Simulation summary

Formula  System  Theory  Remark  Harmonic wavenumber of the lowest mode in the band [cm-1]  Upper end of the band's harmonic frequency range [cm-1]
2×1-reconstructed (100) face of silicon with one hydrogen atom chemisorbed on every dimer atom  band of the symmetric C-H stretch of CH3 bonded to N (3 modes per cell) at the reacting site after the step Si-H* + Hf(NEtMe)4 → Si-Hf(NEtMe)3* + HNEtMe, cell covering 1.2 square nanometres  r²SCAN+rVV10  the product may have lower forms  2926  2954
α-cristobalite SiO2(101) with 4.9 single silanols per nm²  band of the C-C stretch of CH bonded to two C (mixed with the bend of CH bonded to two C; the highest in wavenumber of 4 such; 2 modes per cell) at the reacting site after the step O-H* + SiPh(OMe)3 → O-SiPh(OMe)2* + MeOH, 1.6 nm² cell  r²SCAN+rVV10  such values missed their lab check in r2SCAN+rVV10; the product may have lower forms  1606  1630